Simulation summary

Crystal & Theory & Remark & Thermochemical threshold at 0 K [eV] \\
\hline
gas-phase dissociative ionization e⁻ + Si(OMe)3(StBu) → Si(OMe)2(StBu) + OCH3⁺ (rearranged) + 2 e⁻ & PBE0-D3(BJ)//ωB97X-D3(BJ) & not checked against measurements & 12.22 \\